Calculated properties

Crystal  Space group  Case  Method  Remark  Mass-weighted displacement ΔQ between the charge states (-2/-3) [amu^½ Å]  Largest displacement of an atom between the charge states (-2/-3) [Å]
β-Si3N4  P63/m  Rh on Si's site, net spin 3 μB at charge -2 and 2 μB at charge -3, in a metastable form at charge -3  HISS  one charge is never the lowest (negative U)  2.65  0.23